First-principles data

crystal; space group; method; result
orthorhombic Ba3Zn2B3O9F; Pnma; DFT-r2SCAN; "Vzz at the Zn nucleus -3.93 ×10²¹ V/m²; (Vxx − Vyy)/Vzz at the Zn site 0.61; modulus of the zinc nuclear quadrupole coupling e²Qq/h 11.6 MHz; highest zero-field quadrupole resonance frequency of the Zn nuclei 3.27 MHz; Vzz at the F nucleus 1.39 ×10²¹ V/m²; (Vxx − Vyy)/Vzz at the F site 0.11"
CuCoTe4; C2/m; DFT-r2SCAN; "Re(ε) at 633 nm -7.0; ε2 at 633 nm 23"